Calculated properties

r²SCAN run on Lu₄C₂SbAs (P-6m2) finished: E_form = -0.94 eV/atom